HSE06 on r²SCAN+rVV10 geometries predicts that polar Pca2₁ orthorhombic Hf0.5Zr0.5O2 ((101) layer under equibiaxial strain of 0%, one Hf16Zr16O64 special quasi-random cell, domain-wall-free polarization reversal through the tetragonal phase) has a computed energy band gap (at the transition state) of 6.05 eV. r²SCAN ΔSCF gives a Ge–As defect pair (Ge_Si–As_Si) in 4H-carborundum (4H polytype, charge +1, on the Si site with 4 C at 1.88 to 1.89 Å and the Si site with 4 C at 1.89 to 1.90 Å, atom: Ge with 4 C at 1.95 to 1.98 Å, part of the defect) (remark: such values missed their lab check) a Ge 2p BE shift referenced to the germanium-on-silicon defect with charge 0 of 0.44 eV, an initial-state component of the Ge 2p XPS chemical shift, referenced to germanium substituting for silicon in the 0 charge state of 0.44 eV and a core-hole screening contribution to the Ge 2p binding-energy shift with respect to substitutional Ge_Si with charge 0 of 0.00 eV. rev-vdW-DF2//r²SCAN+rVV10 gives the etch step (*N)2(*NH)SiF + HF(g) + HF(g) → (*N)(*NH)SiF2 + *NH + HF(g) (HF breaking the Si-N back bond (to *N), with a second HF as the proton's relay) on β-Si3N4(0001) passivated by 6.0 NH2 and 6.0 NH per nm² (1.50 nm² surface cell) (remark: r2SCAN+rVV10 missed its lab check on barriers; a barrierless path may exist; a higher saddle may lie on the way; the saddle covers only part of the step) an activation energy from the adsorbed state of 1.71 eV, a transition-state energy relative to the separated reactants of 0.08 eV and a reverse activation barrier relative to the adsorbed products of 0.15 eV. r²SCAN+rVV10 gives the band of the N-H stretch of weakly hydrogen-bonded NH bonded to three Ga (one mode per cell) at the reacting site before the step N-H* + HfCl4 → N-HfCl3* + HCl on GaN(10-10) with all Ga on-top sites singly occupied by NH2 and all N on-top sites by H (cell area 1.0 nm²) (remark: not checked against measurements) an IIR per cell (E ⊥ surface) of 9.4 km/mol. r²SCAN predicts that a Ti–S defect pair (Ti_Hf–S_O) in baddeleyite-type hafnium(IV) oxide (most stable configuration of each charge state) (remark: the supercell may bias an open shell's anisotropy; not checked against measurements) has a lowest of the three principal elastic dipole components, charge -1, Fermi level pinned to the VBM (positive = lattice dilation) of 0.5 eV, an intermediate principal value of the force dipole tensor (elastic dipole, positive for dilation of the crystal) in the -1 charge state, EF at the valence band top of 14.3 eV and a highest principal component of the elastic dipole tensor, P_max (charge state -1, Fermi level at the valence band maximum, positive for expansion of the host) of 17.4 eV. r²SCAN gives a Ga atom (bonded to 4 O; 3.58 Å from the defect) at an O vacancy holding one H (charge -1; as H on metal; the missing O was bonded to 1 In, 1 Ga and 1 Zn; nearest metals Ga at 1.5 Å, In at 1.9 Å, Zn at 2.4 Å, Ga at 3.4 Å and Ga at 3.6 Å) in amorphous In-Ga-Zn oxide (In:Ga:Zn = 2:1:1) (remark: not checked against measurements; a learned potential made the glass; it may ionize in a larger cell; metals trap two of the electrons, and in HSE06 such forms are almost never as stable as charge +1; without the cell's charged background, about 0.2 eV higher per unit of positive charge; with the core hole its sign may differ) a Ga 1s XPS binding energy shift (initial-state approximation) referenced to the mean of all Ga sites in the defect-free film of -0.25 eV and a Ga 1s binding energy shift in the initial-state approximation, relative to the same atom without the defect of 0.00 eV. r²SCAN+rVV10 predicts that the reaction GaCl3(PEt3)2* + 3 H* (on O) → Ga vacancy holding 3 H + GaCl3(PEt3)2(g) at a top Ga atom (originally bonded to 3 O) on clean β-Ga2O3(010) (1.37 nm² surface cell) (remark: not checked against measurements; a state may be metastable; crowded by its periodic images; the surface is metastable, as it has a lower form) has a desorption energy of the etching product of 3.07 eV. r²SCAN+rVV10//rev-vdW-DF2 predicts that the reaction Rh(CH2CHCH2)* + O* → Rh* + CH2CH(CH2)O* on Rh(100) (remark: this method puts whole depositions too far uphill) has an energy of reaction with all species adsorbed separately of 0.60 eV. optB86b-vdW on r²SCAN geometries gives Fe diffusion via vacancies in OsAl (Pm-3m) (at an Al lattice site with a paired Al vacancy, rich limits bounded by the pure elements or by spontaneously forming vacancies, no competing compounds included) (remark: the same calculation in r2SCAN missed its lab check; diffusion in real samples may be far faster) an activation energy for diffusion including vacancy formation in the osmium-rich limit of 6.31 eV and an activation energy for diffusion including vacancy formation in the aluminum-rich limit of 7.05 eV. r²SCAN on HSE06 geometries gives a La–Hf defect pair (La_Al–Hf_Al) in α-aluminum(III) oxide (charge +2, spin 1/2, about C1 symmetry, nucleus: O with 3 Al at 1.87 to 1.94 Å, 1 O at 2.08 Å and 1 La at 2.21 Å, 2.08 Å from the atom with the most spin) a ¹⁷O quadrupole coupling constant of -4.88 MHz and an atomic spin population (Voronoi partitioning) of 0.346 electrons. vdW-DF2 predicts that N(ads) on bare TiC(100), atomic adsorption (0.82 adsorbates per nm²) (remark: a bond of the surface opens) has a shortest N-C bond length between adsorbate and surface of 1.20 Å. LAK on r²SCAN geometries predicts that a Ga atom (bonded to 4 O; 3.26 Å from the defect) at an O vacancy (charge +2; the missing O was bonded to 2 Ga and 1 Zn; nearest metals Ga at 1.6 Å, Ga at 2.0 Å, Zn at 2.4 Å, Ga at 3.3 Å and Zn at 3.3 Å) in amorphous In-Ga-Zn oxide (In:Ga:Zn = 1:3:6) (remark: such values missed their lab check; a learned potential made the glass; includes a lasting rearrangement of the glass; the sign means little, as η is near 1) has a NQCC C_Q for Ga-71 of 15.7 MHz. PBEsol ΔSCF on r²SCAN+rVV10 geometries gives a C atom (in C9H24HfN3; bonded to 2 H, N and C; one of 3 alike) of the adsorbed product of the step O-H* + Hf(NEtMe)4 → O-Hf(NEtMe)3* + HNEtMe on hexagonal La2O3(0001) hydroxylated to 10.0 OH groups/nm² (adsorbate coverage of 0.83 per nm²) (remark: not checked against measurements; one of several forms of this termination; the surface is metastable, as it has a lower form; the product may have lower forms; a little less sure, as it converged slowly) an EB(C 1s) − EB(C 1s of C bonded to 2 H, N and C in gas-phase Hf(NEtMe)4) of -1.47 eV. r²SCAN ΔSCF gives an O atom (neighbours Ga at 1.83 Å (which has 4 O), Ga at 1.86 Å (4 O), In at 2.15 Å (6 O)) in indium gallium oxide (amorphous, 1 In per 5 Ga) (melt-quench model no. 6, without defects) (remark: not checked against measurements; a learned potential made the glass) an oxygen 1s core-level binding energy minus its mean value in the film without defects of 0.21 eV. r²SCAN+rVV10 gives an MFM capacitor at 0 V (ferroelectric: tetragonal P4mm BaTiO3 (001), both electrodes: Pt (001)) (17 cation planes thick, ending in TiO2, fcc Pt strained to fit the film, abrupt single-domain model, with Hf in place of all the outermost cations at its top interface, polarized toward the top interface, reached by spontaneous reversal from the opposite polarity) (remark: not checked against measurements; carriers spilled into the film in r2SCAN+rVV10, so barriers and fields reflect a pinned band edge, not the interface in the reference capacitor) a shift of the top interface's electron barrier from the stoichiometric interface's (with the stoichiometric capacitor polarized the opposite way) of 0.28 eV. RPBE//rev-vdW-DF2 predicts that adsorbed Si2Cl6 on Si-terminated Mo3Si(110) carrying 7.4 pre-adsorbed Cl per nm² (surface cell area 1.35 nm²) (remark: the same calculation in rev-vdW-DF2 missed its lab check on clean surfaces) has an adsorption energy (negative values indicate binding) of 0.33 eV. HSE gives an adatom of Mo on free-standing monolayer MoSi2N4 (remark: such values missed their lab check) a (+1/0) level relative to the valence band maximum of 1.12 eV, a (+1/0) level's depth below the conduction band minimum of 1.17 eV and an ε(+1/0) − E_vac of -4.68 eV. rev-vdW-DF2 predicts that the band of the Si-O stretch of OH bonded to Si (mixed with the bend of OH bonded to Si; motion of the slab's own bonds; 6 modes per cell) at the reacting site before the step Mo(CO)6 → Mo(CO)5* + CO on α-cristobalite SiO2(101) with a single-silanol density of 4.9 nm⁻² (cell area 1.6 nm²) (remark: such values missed their lab check in r2SCAN+rVV10) has an intensity-weighted centroid of the harmonic frequencies of 893 cm-1. r²SCAN+rVV10 gives the band of the antisymmetric Ru-O stretch of O bonded to Hf and three Ru (2 modes per cell) at the reacting site after the step Hf(NMe2)4 → Hf(NMe2)3* + NMe2* on O/Ru(0001) at θ = 1/4 ML, hcp hollow sites, (2×2) (cell area 1.0 nm²) (remark: not checked against measurements; the product may have lower forms) an IIR per cell (E ⊥ surface) of 1.1 km/mol. RPBE on r²SCAN geometries gives Na on Re's site in Re (P63/mmc) (remark: not checked against measurements) a dissolution energy of Na, referenced to bulk Na of 4.14 eV. PW6B95-D3(BJ)//ωB97X-D3(BJ) gives the exchange reaction SnCl2(g) + SiH(CH3)3(g) → SnHCl(g) + SiCl(CH3)3(g) (remark: not checked against measurements) a singlet TS enthalpy relative to isolated reactants (T = 298 K) of 56.8 kJ/mol. ωB97M-V/SMD//B3LYP-D4 predicts that the bond-cleaving attack of HF, accompanied by HCl, on the Si–N bond of the Si3N4 cluster model Si(OH)F2-NHSiH3 in water (reactants plus 3 explicit H2O, preformed etchant complex conc. 1 M, associative mechanism) (remark: this method missed its lab check; ωB97M-V's Si-N barriers are far below those from measured etch rates) has an in vacuo electronic energy contribution to the free energy of activation at 25 °C of -43.3 kJ/mol, a continuum solvation term of the activation Gibbs energy ΔG‡ at 25 °C of 18.5 kJ/mol, a contribution of the zero-point energy change to the free energy of activation at 25 °C of 11.2 kJ/mol, a thermal enthalpy component of the free energy barrier at 25 °C of 1.5 kJ/mol and a −TΔ‡S (25 °C) of 51.8 kJ/mol. r²SCAN on HSE06 geometries predicts that Si on Ga's site next to Si on Ga's site in zinc-blende GaP (F-43m) (charge +1, spin 1/2, about C2v symmetry, nucleus: P with 1 Si at 2.27 Å and 3 Ga at 2.37 to 2.39 Å, 2.27 Å from the atom with the most spin, mean of 2 alike) (remark: the isotropic part lacks core polarization) has an isotropic component of the phosphorus-31 hyperfine tensor of 249 MHz and a b(³¹P) (A∥ = a + 2b) of 13.6 MHz. binary-encounter-Bethe (BEB) theory on G0W0 levels//ωB97X-D3(BJ) predicts that gaseous Mo(NtBu)F (name: (tert-butylimido)fluoromolybdenum) (remark: not checked against measurements) has a 70 eV total electron ionisation (EI) cross-section of 20.2 Å², a 100 eV total electron ionisation (EI) cross-section of 19.8 Å², a 200 eV total electron ionisation (EI) cross-section of 16.0 Å², a 500 eV total electron ionisation (EI) cross-section of 9.56 Å² and a 1000 eV total electron ionisation (EI) cross-section of 5.83 Å². ωB97M-V//ωB97X-D3(BJ) gives the reactant complex of the gas-phase reaction MoH2Cp2 + Si(OH)3(Si(OH)3) → MoH(Si(OH)3)Cp2 + SiH(OH)3 (singlet; second reactant: a molecular model of an oxygen vacancy, which is an Si-Si bond; surface modeled: silica) (remark: not checked against measurements) a H(298 K) − ΣH(free reactants, 298 K) of -53.0 kJ/mol. r²SCAN+rVV10 on rescaled rev-vdW-DF2 geometries gives Nb_Si in IrSi(011) (Si-terminated, top-plane site) (indexed with b < a < c) (remark: the same calculation in rev-vdW-DF2 missed its lab check on pure metals) a substitution energy E_sub (Nb on the Si site, elemental solid reference states) of 1.29 eV. r²SCAN + Kubo-Greenwood on PBEsol geometries predicts that a random distribution of F on the C sublattice of tantalum(IV) carbide (Fm-3m) (mean over directions with stationary atoms, defect-to-lattice-site ratio 12.0:100, or 24% of the carbon positions) (remark: the lattice partly rebuilt itself on relaxing) has a residual electrical resistivity of 150 micro-ohm cm and a residual resistivity per unit defect concentration of 12 μΩ cm per % of sites. G0W0@ωB97X-D3(BJ)//ωB97X-D3(BJ) predicts that gaseous Sn(NEtMe) (name: (ethylmethylamido)tin) (remark: not checked against measurements) has a binding energy of occupied level 7 counted down from the HOMO, degenerate levels counted once of 13.2 eV, a binding energy of occupied level 8 counted down from the HOMO, degenerate levels counted once of 13.9 eV, a binding energy of occupied level 9 counted down from the HOMO, degenerate levels counted once of 14.4 eV, a binding energy of occupied level 10 counted down from the HOMO, degenerate levels counted once of 14.7 eV, a binding energy of occupied level 11 counted down from the HOMO, degenerate levels counted once of 15.6 eV and a binding energy of occupied level 12 counted down from the HOMO, degenerate levels counted once of 16.4 eV. transition-state theory with Eckart tunneling on CCSD(T)//ωB97X-D3(BJ) gives the gas-phase abstraction Sn(CH3)4 + Cl → Sn(CH2)(CH3)3 + HCl (remark: this method's rates of abstraction were about tenfold off measurements; its basis overbinds saddles with such heavy atoms, so the barrier is probably too low) a log₁₀ of the rate coefficient in cm³ molecule⁻¹ s⁻¹ at 100 °C in the high-pressure limit of -10.4, a log₁₀ of the rate coefficient in cm³ molecule⁻¹ s⁻¹ at 200 °C in the high-pressure limit of -10.5, a log₁₀ of the rate coefficient in cm³ molecule⁻¹ s⁻¹ at 300 °C in the high-pressure limit of -10.6 and a log₁₀ of the rate coefficient in cm³ molecule⁻¹ s⁻¹ at 400 °C in the high-pressure limit of -10.6. B2GP-PLYP-D3(BJ)//ωB97X-D3(BJ) predicts that the gas-phase dissociation TePh2 → TePh + Ph (remark: not checked against measurements) has a bond cleavage energy at 0 K of 2.78 eV. harmonic transition-state theory on rev-vdW-DF2 predicts that SiH3CH3* dissociating to SiH2CH3* + H* on Co/Si-terminated CoSi(100) at 3.2 Me-amd/nm² (1.56 nm² cell, Me-amd: N,N'-dimethylacetamidinate) (remark: this method missed its lab check on clean surfaces' barriers; it may split as it lands; the layer has a lower arrangement that the search missed) has a log10 of the forward rate constant in s⁻¹ at 200 °C of 5.8, a log10 of the forward rate constant in s⁻¹ at 300 °C of 7.0 and a log10 of the forward rate constant in s⁻¹ at 400 °C of 7.9. r²SCAN ΔSCF on r²SCAN+rVV10 geometries gives an O atom (bonded to Ru, and to As and Ga of the surface) of intact adsorbed RuO4 on bare GaAs(110) (coverage 0.74 per nm²) (remark: its lab check passed, but had no case like this; partly dissociated, with a bond stretched by over 18%; a bond of the surface opens; less sure, as electrons probably drifted into a level that the hole pulls down) an O 1s binding energy (referenced to the vacuum level of the adsorbate-free surface, calibrated to one measured line) of 535.89 eV.